DFT results

| Compound | Case | Method | Bond length Al-F [Å] | Bond length Al-C [Å] | Bond length Al-O (to the surface) [Å] | Height above the adsorbate-free surface's top heavy atom [Å] |
|---|---|---|---|---|---|---|
| hydroxylated α-Al2O3(0001) (15.3 bridging OH/nm²) | Al atom (bonded to F and 2 C, and to O of the surface) of intact adsorbed AlMe2F, 0.73 nm⁻² coverage | r2SCAN+rVV10 | 1.72 | 1.97 | 1.89 | 2.0 |